Simulation summary

Crystal & Case & Theory & On-site force constant of Pt (softest direction) [eV/Å²] & On-site force constant of Pt (intermediate direction) [eV/Å²] & On-site force constant of Pt (stiffest direction) [eV/Å²] \\
\hline
AlN & substitutional Pt on the Al site, charge state +1, 2 unpaired electrons & r2SCAN & 12.3 & 12.3 & 16.3 \\